DFT results

DFT-HSE06 gives Be4Te3O (space group P-43m) (remark: doubtful: it includes the strain energy of another functional's geometry) an energy of mixing from BeTe and BeO in the F-43m structure of 433.0 meV/atom.